{"formula": "Pb3STe2", "sg": "I4/mmm", "xc": "HSE06@PBE", "computed E_g (direct) [eV]": 0.448}